Computed values

Calculations on randomly distributed substitutional Al on Nb sites in tetragonal Al₃Nb (niobium trialuminide) (I4/mmm) (6.2 point defects per 100 sites of the D0₂₂ lattice, corresponding to 25% of the niobium sites) with PBEsol yield a shortest distance from Nb to the nearest Nb of 3.71 Å, a shortest distance from Nb to the nearest Al of 2.67 Å and a shortest distance from Al to the nearest Al of 2.68 Å. Calculations on randomly distributed substitutional Nb on Si sites in hexagonal NbSi₂ (niobium disilicide) (P6₂22) (18% of Si sites, equivalent to 12.2 per 100 total lattice sites) with PBEsol yield a shortest distance from Nb to the nearest Nb of 2.61 Å, a shortest distance from Nb to the nearest Si of 2.48 Å and a shortest distance from Si to the nearest Si of 2.45 Å.